DFT results

| Crystal | Case | Functional | Remark | Result |
|---|---|---|---|---|
| the transition state for diffusion of O into the Ir(111) surface | the most weakly bound atom of an adsorbed layer of 10.3 O atoms/nm² (6 per cell), with the others left on the surface, between its most stable site up to 2.15 Å deep and that 2.15 to 4.3 Å deep | rev-vdW-DF2 | - | largest displacement of a host atom (in the cell, from all its O atoms together) 0.63 Å; strain energy of the host lattice (in the cell, from all its O atoms together) 2.92 eV |
| atomic carbon on Rh(110) | C areal density 1.6 nm⁻², minimum-energy site | rev-vdW-DF2 | - | largest displacement of a host atom 0.11 Å; strain energy of the host lattice 0.30 eV |
| atomic oxygen on Cu(111) | 8 O* per cell, areal density 15.8 nm⁻², weakest-binding O at its minimum-energy site, other O* staying adsorbed | rev-vdW-DF2 | magnetic, but relaxed without spin; metastable, as a structure with a displaced host atom lies over 1 eV lower | largest displacement of a host atom (in the cell, from all its O atoms together) 0.12 Å; strain energy of the host lattice (in the cell, from all its O atoms together) 0.17 eV |